Crystal; Symmetry; experimental value; Method; Remark; E_f [eV atom⁻¹]
Fe3Co3Ga2; Pmmm; -; DFT-r2SCAN; -; -0.17
K4InGa3S8; P1, triclinic; -; DFT-r2SCAN; -; -1.16
Cr5Al; P4/mmm, tetragonal; -; DFT-r2SCAN; doubtful; -0.07
Ta3MoW4B4; Amm2, orthorhombic; -; PET-OMat-S (machine-learned potential); -; -0.41
Sr6As2PAt3; C2/m; -; PET-MAD-S 1.6 (machine-learned potential); -; -1.64
BaAuZnIn; R3m, rhombohedral; -; DFT-PBEsol; -; -0.42
CaPt4Ge2; P4_2/mnm, tetragonal; -; DFT-PBEsol; -; -0.70
CaPd4Bi2; P4_2/mnm, tetragonal; -; DFT-r2SCAN; -; -0.45
TiVS2; P-31m, trigonal; -; DFT-r2SCAN; -; -1.29
Ca5PdAu4; P4/mmm, tetragonal; -; vdW-DF3-opt1; doubtful: it includes the strain energy of another functional's geometry; -0.81
K4AsP3H4; P1, triclinic; -; DFT-r2SCAN; doubtful: it includes the strain energy of another functional's geometry; -0.38
Ti3NbS8; P-3m1, trigonal; -; HSE06+D3(BJ); doubtful: it includes the strain energy of another functional's geometry; -1.45
HfTiBi; Pnma; -; DFT-HSE06; doubtful: it includes the strain energy of another functional's geometry; -0.24
Sr2HfZrO6; P4/m; -; DFT (LDA); -; -3.72
Sr-åkermanite (Sr2MgSi2O7); P-42_1m, tetragonal; formation enthalpy -921.74 kcal/mol (298 K); DFT-r2SCAN; -; -3.29
K2MgZrSe4; P2/m; -; DFT (LDA); doubtful: it includes the strain energy of another functional's geometry; -1.35
SrCa4O5; C2/m, monoclinic; -; SevenNet-0 (machine-learned potential); -; -2.93
Sr3PdSn3Bi2; P-62m; -; DFT-r2SCAN; -; -0.72
CdSiN2; I-42d; -; PET-OMAD-S (machine-learned potential); -; -0.69
InAlN2; Pna2_1, orthorhombic; -; DFT-PBEsol; -; -0.72
Y3Ag8; C2/m, monoclinic; -; MACE-MPA-0 (machine-learned potential); -; -0.25
Zr4TiC4N; Imm2, orthorhombic; -; DFT-PBEsol; -; -1.14
Ba2HfSe4; P2_1/m, monoclinic; -; DFT-r2SCAN; -; -2.01
ZrSSe; Pnma, orthorhombic; -; MACE-MPA-0 (machine-learned potential); -; -1.34
chalcopyrite MgGeSb2; -; -; DFT-HSE06; -; -0.13
Au2Ga2Sb; P6_3/mmc, hexagonal; -; r2SCAN+SOC; -; -0.15
Mn2Pt6Ni; Fmmm, orthorhombic; -; DFT-PBEsol; not the ground state; -0.24
AgCu5; Cmmm, orthorhombic; -; DFT-HSE06; doubtful: it includes the strain energy of another functional's geometry; 0.06
IrSbP; P2_1/c, monoclinic; -; PET-OMat-S (machine-learned potential); -; -0.57
InAlSe2; Pnma, orthorhombic; -; rev-vdW-DF2; -; -0.64
In8Bi4SeS3; C222, orthorhombic; -; PET-OMat-S (machine-learned potential); -; -0.18
La4AuBr5; C2/m, monoclinic; -; OFR2; doubtful: it includes the strain energy of another functional's geometry; -1.75